Simulation summary

r2SCAN+rVV10 gives the reaction Mo(CO)6 → Mo(CO)5* + CO at a full inhibitor layer of butylamine (bound by BuNH2 → C4H11N*; 1.7 per nm²) on amorphous Si3N4 with 4.3×10¹⁴ cm⁻² NH2 and 4.3×10¹⁴ cm⁻² NH (1.16 nm² supercell) (remark: one patch of a glass that a learned potential made; the reference layer relaxed to a lower form; the slab has a lower form) a Mo–N distance between the reacting atoms in the transition state of 2.84 Å and a Mo–C distance between the reacting atoms in the transition state of 2.78 Å.